First-principles data

Task: estimate the PET-OMat-S (machine-learned potential) result for Gd3CSb in Pm-3m.
Answer: formation energy -0.7 eV/atom

Q: What does PBE+D3(BJ) give for NbPtS4 in P2/m?
A: The formation energy is -0.7 eV/atom.

Task: estimate the GGA-PBEsol result for BaSrHfZrO6 in P42/mmc.
Answer: formation energy -3.4 eV/atom

Q: What does GGA-PBEsol give for BaPbHf2O6 in Pmm2?
A: The formation energy is -3.1 eV/atom.

Q: What does SevenNet-0 (machine-learned potential) give for W3NbS4Te4 in P3m1 (remark: doubtful: it includes the strain energy of another functional's geometry)?
A: The formation energy is -0.5 eV/atom.

Task: estimate the LDA result for ScBN2 in P-6m2.
Answer: formation energy 0.0 eV/atom

Q: What does GGA-PBE give for Ta3Se8 in R-3?
A: The formation energy is -0.4 eV/atom.

Q: What does AM05 give for a 2D slab of Cu2SeTe?
A: The formation energy is 0.0 eV/atom.